Sc4Co2Au (R-3m), (0001) surface, 21.3 Å film / WC / D(E) averaged from about 0.2 eV below to about 0.2 eV above EF: 0.637 states/eV per atom
ThRu4P12 (Im-3), arsenic on the phosphorus site (AsP), 1 of 24 replaced / r2SCAN / lattice constant a: 8.093 angstrom / average distance from the dopant site to its 4 nearest neighbors: 2.407 angstrom / ΔV/V (per-atom volumes): 0.726 %
palladosilicide (Pd2Si) / HSE06 / E_form: -0.87 eV per atom [experiment: formation enthalpy -240.2 kJ/mol]
YCo3Cu2 (P6/mmm), neutral vacancy on the yttrium sublattice (VY), 36-atom supercell / PBEsol+DMFT / largest screened d-shell local moment in the paramagnetic phase: 1.037 μ_B / largest instantaneous d-shell magnetic moment: 1.657 μ_B